First-principles data

| formula | space group | system | method | remark | net magnetization [μB per atom] | expt. |
|---|---|---|---|---|---|---|
| rutile VO2 | P42/mnm | +2.25% shear strain between [001] and [110] | DFT (PBE) | - | 0.33 | - |
| AuMnSi | F-43m | - | DFT (PBE) | - | 1.33 | - |
| Ni₃Sb | Fm3̄m, No. 225 | using the Ni₃Al cell parameters | DFT (PBEsol) | - | 0.00 | - |
| Mn₂SbCd | P6̄m2, No. 187 | - | r2SCAN meta-GGA | - | 2.00 | - |
| CeTe3 | - | sheet | r2SCAN+rVV10 | doubtful | 0.20 | - |
| Co₂Ni₃Cu₂ | R3m, No. 160 | - | DFT (PBE) | - | 0.73 | - |
| Mn₂TeSe | R3̄m, No. 166 | +4.5% [112̄0]/[0001] shear strain | DFT (PBEsol) | - | 0.00 | - |
| EuSnN₂ | P3m1, No. 156 | ε_biax = +0.8% in the (0001) plane | DFT (PBEsol) | - | 1.65 | - |
| HMnO₂ | Pnma, No. 62 | - | DFT (PBE) | - | 0.00 | - |
| Mo₄GaSe₈ | F4̄3m, No. 216 | +2.4% (110) biaxial strain, out-of-plane dimension fixed | DFT (PBEsol) | - | 0.07 | - |
| B2 CoFe | Pm-3m | - | DFT (PBE) | - | 2.25 | saturation moment per atom = 2.5 μB (0 K) |
| TlCrVO₅ | Pmn2₁, No. 31 | - | r2SCAN meta-GGA | - | 0.25 | - |
| MnPtTe₂ | Pmma, No. 51 | uniaxial [100] strain of +1% | DFT (PBEsol) | - | 0.82 | - |
| Ag₂FeSnS₄ | I4̄2m, No. 121 | - | DFT (PBE) | - | 0.50 | - |
| Cu2MnSnTe4 | I-42m | at 4 GPa | DFT (PBE) | - | 0.54 | - |
| HCrO2 | Pnma | - | PBE+U | - | 0.75 | - |
| beta-Cu₂As₂O₇ | - | - | r2SCAN meta-GGA | not the ground state | 0.18 | - |
| PtMnO₂ | P4/mmm, No. 123 | - | DFT (PBE) | - | 0.00 | - |
| CaCo2O3 | Pmmn | - | r2SCAN meta-GGA | - | 0.00 | - |
| Bi₂FeAlO₆ | R3, No. 146 | ε_biax = -2% in the (0001) plane | DFT (PBEsol) | not the ground state | 0.50 | - |
| TiRuO4 | Cmmm | +3% biaxial strain in the (100) plane | RPBE | - | 0.28 | - |
| V₃Sb₂Se₃ | P6̄2m, No. 189 | - | DFT-LDA | - | 0.45 | - |
| Fe₂PBi | P6̄m2, No. 187 | external pressure of 7.5 GPa | DFT (PBEsol) | - | 0.46 | - |
| inverse spinel Co₂SnO₄ | Imma, No. 74 | - | HSE03 | not the ground state | 0.86 | - |
| Sr₂IrCoO₆ | I4/m, No. 87 | - | DFT (PBE) | - | 0.60 | - |
| SrInMnO4 | I4mm | - | r2SCAN meta-GGA | not the ground state | 0.56 | - |
| NiCuAl2 | P4/mmm | on the lattice of RuCuAl2 | DFT-LDA | - | 0.00 | - |
| Fe₃Co₄Pt | Cmmm, No. 65 | - | r2SCAN meta-GGA | - | 2.03 | - |
| MnCoPd3Fe3 | Pmm2 | - | RPBE | - | 1.90 | - |
| Gd₃Os₂Ge₃ | Cmcm, No. 63 | - | PBE+U | - | 0.00 | - |
| MnFeCo₃Ni₃ | R3̄m, No. 166 | +1.6% (0001) biaxial strain, out-of-plane dimension fixed | r2SCAN meta-GGA | - | 1.71 | - |
| wolframite NiWO₄ | - | alternating spin-up and spin-down (001) planes | r2SCAN meta-GGA | - | 0.00 | - |